When Ag5Co3F12 (space group P-62m) is calculated with r2SCAN, the Curie temperature is 13 K, the mean field temperature is 28 K, the Curie Weiss temperature is 28 K, the magnon bandwidth is 8.1 meV, the spin wave stiffness is 7.2 meV Å² and the exchange stiffness is 0.11 pJ/m.